Computed values

α-cristobalite SiO2(101) with 4.9 single silanols per nm², band of the Si-O stretch of OH bonded to Si (mixed with the motion of the slab's own bonds; the lower in wavenumber of 2 such; 2 modes per cell) at the reacting site after the step O-SiMe3* + SiCl4 → O-SiCl3* + SiMe3Cl (earlier: SiMe3(NMe2) binds at O-H and loses NMe2 as HNMe2), 1.6 nm² cell by PBEsol (remark: such values missed their lab check in r2SCAN+rVV10; the product may have lower forms) → mean harmonic wavenumber weighted by IR intensity 924 cm^-1